{"formula": "tetragonal InAuS2", "sg": "P4_2/m, no. 84", "case": "+1% biaxial strain in the (001) plane", "xc": "MGGAC", "theoretical VBM–CBM gap [eV]": 3.4}
{"formula": "cubic Sc2GeO4", "sg": "Fd-3m, no. 227", "xc": "HSE06 hybrid DFT", "conduction-band effective mass [m₀]": 0.95}